crystal & case & functional & remark & minimum nonbonded F(ads)···Zn(surf) distance [Å] & largest Δr(C–F) upon adsorption [Å] \\
\hline
CF4 adsorbed on hydroxylated wurtzite ZnO(0001), with 5.6 bridging OH per nm² & coverage 0.92 per nm², intact & r2SCAN+rVV10 & the slab has an unscreened polarization field & 3.00 & 0.006 \\